Formula & Symmetry & Functional & Computed band gap E$_g$ [eV] \\
\hline
C$_{11}$H$_{19}$NO & P2$_1$ & DFT-HSE06 & 5.5 \\